At the r2SCAN molecular dynamics level, one impact of a neutral 5 eV H atom on clean (100) surface of TiN (at normal incidence, aim 0.1 Å from the highest Ti, passing 0.10 Å from Ti at depth 0.2 Å and 0.10 Å from N at depth 2.2 Å, slab at T = 0 K, depths relative to the highest host atom (positive below, negative above)) (remark: one trajectory, not a mean; leaves out the loss to the electrons, which may be larger) shows a depth of the impinging particle after 0.3 fs of simulation time of -2.66 angstrom, a depth of the impinging particle after 2.1 fs of simulation time of -2.03 angstrom, a depth of the impinging particle after 3.9 fs of simulation time of -1.40 angstrom, a depth of the impinging particle after 6.1 fs of simulation time of -0.86 angstrom, a depth of the impinging particle after 7.1 fs of simulation time of -0.96 angstrom and a depth of the impinging particle after 9.2 fs of simulation time of -1.60 angstrom. According to r2SCAN molecular dynamics, one impact of a neutral 50 eV Ar atom on reconstructed F-terminated a-Al2O3 surface (normal incidence, aimed at a point 0.1 Å from the middle of the widest gap between the top atoms, trajectory passing 0.39 Å from Al 1.4 Å below the top and 1.55 Å from O 0.9 Å below the top, slab at 0 K, depth measured down from the host's highest atom, negative above it) (remark: the slab is thin for this impact; one trajectory, not a mean; a learned potential made the glass) has a depth of the impinging particle after 33.1 fs of simulation time of 0.55 angstrom, a depth of the impinging particle after 52.9 fs of simulation time of 0.55 angstrom, a depth of the impinging particle after 102.1 fs of simulation time of -0.05 angstrom, a depth of the impinging particle after 124.8 fs of simulation time of -0.60 angstrom, a depth of the impinging particle after 146.2 fs of simulation time of -1.20 angstrom and a depth of the impinging particle after 187.4 fs of simulation time of -2.46 angstrom. At the r2SCAN molecular dynamics level, one impact of a neutral 25 eV Ar atom on β-Si3N4(0001) with 6.0 NH2 and 6.0 NH per nm², after 4.0 exchanges per nm² of NH2 for F (incident along the normal, aimed at a point 0.1 Å from the highest Si atom, on a line that passes 0.54 Å from H 0.8 Å above the top and 0.95 Å from N at the top, slab at 0 K, depths below the host's highest atom, negative above it) (remark: one trajectory, not a mean) shows a depth of the impinging particle after 45.4 fs of simulation time of -0.04 angstrom, a depth of the impinging particle after 46.9 fs of simulation time of 0.00 angstrom, a depth of the impinging particle after 86.9 fs of simulation time of -0.51 angstrom, a depth of the impinging particle after 102.6 fs of simulation time of -1.06 angstrom, a depth of the impinging particle after 117 fs of simulation time of -1.61 angstrom and a depth of the impinging particle after 144 fs of simulation time of -2.68 angstrom. At the r2SCAN molecular dynamics level, one impact of a neutral 25 eV Xe atom on initially clean Si(100)-p(2×2) buckled-dimer surface with Cl at a coverage of 10.2 × 10¹⁴ cm⁻² (straight down the normal, aimed 1.55 Å off the Cl atom sitting 0.7 Å below the top and 1.81 Å off the Cl atom sitting 1.9 Å below the top, slab at 0 K, depth measured downward from the host's highest atom, negative above) (remark: one trajectory, not a mean) shows a depth of the impinging particle after 74.1 fs of simulation time of 0.77 angstrom, a depth of the impinging particle after 159.6 fs of simulation time of 3.05 angstrom, a depth of the impinging particle after 321.6 fs of simulation time of 2.45 angstrom, a depth of the impinging particle after 474.6 fs of simulation time of -0.17 angstrom and a depth of the impinging particle after 582.6 fs of simulation time of -2.44 angstrom. At the r2SCAN molecular dynamics level, one impact of a neutral 15 eV Ar atom on clean Si0.5Ge0.5(100)-p(2×2) surface with buckled dimers (0° off-normal, 0 K slab, initial line of flight 0.80 Å from Ge in the top layer and 1.81 Å from Ge at z = 1.5 Å, depth z positive into the slab from the outermost host atom) (remark: one trajectory, not a mean) shows a depth of the impinging particle after 1.3 fs of simulation time of -3.79 angstrom, a depth of the impinging particle after 8.9 fs of simulation time of -3.14 angstrom, a depth of the impinging particle after 16.7 fs of simulation time of -2.49 angstrom, a depth of the impinging particle after 24.8 fs of simulation time of -1.85 angstrom, a depth of the impinging particle after 34.8 fs of simulation time of -1.24 angstrom and a depth of the impinging particle after 37.2 fs of simulation time of -1.15 angstrom. According to r2SCAN molecular dynamics, one impact of a neutral 75 eV Ar atom on m-HfO2(-111) fluorinated to 18.3 F atoms/nm² (perpendicular impact 0.1 Å from the topmost atom (F), trajectory 0.08 Å from F at +1.8 Å relative to the top and 0.69 Å from Hf at the top, substrate T = 0 K, depth referenced to the highest host atom, negative values above it) (remark: one trajectory, not a mean) has a depth of the impinging particle after 56.8 fs of simulation time of -2.15 angstrom, a depth of the impinging particle after 98.3 fs of simulation time of -2.40 angstrom, a depth of the impinging particle after 139.5 fs of simulation time of -2.78 angstrom and a depth of the impinging particle after 181.9 fs of simulation time of -3.21 angstrom. According to r2SCAN molecular dynamics, one impact of a neutral 25 eV Ar atom on silanol-bearing (4.9 single SiOH per nm²) α-cristobalite SiO2(101) given 2.5 HCl per nm² (incident along the normal, on a line that passes 1.64 Å from O 0.3 Å below the top and 1.97 Å from H at the top, slab at 0 K, depths below the host's highest atom, negative above it) (remark: one trajectory, not a mean) has a depth of the impinging particle after 37 fs of simulation time of -0.09 angstrom, a depth of the impinging particle after 43.5 fs of simulation time of 0.52 angstrom, a depth of the impinging particle after 54.8 fs of simulation time of 1.31 angstrom, a depth of the impinging particle after 90.8 fs of simulation time of 1.36 angstrom, a depth of the impinging particle after 165.8 fs of simulation time of 0.40 angstrom and a depth of the impinging particle after 285.8 fs of simulation time of -0.87 angstrom.